| formula | space group | case | functional | remark | result |
|---|---|---|---|---|---|
| Ag2SrLi2P2 | R-3m | - | PBEsol | - | lowest optical phonon at the zone centre (negative if imaginary) 71.36 cm⁻¹ |
| Ba2TiMnSe6 | - | (10-10) film, about 12 Å thick, with S for the outermost Se | HSE06 | - | magnetic moment 0.3 μB/atom |
| Zn4Ni5Cr | P4/mmm | (110)-oriented surface, 7.3 Å film | HSE06 | - | work function 4.5 eV |
| SnCdEu | P63mc | - | HSE06 | doubtful | density of states within about 0.2 eV of the Fermi level 0.080 states/eV per atom |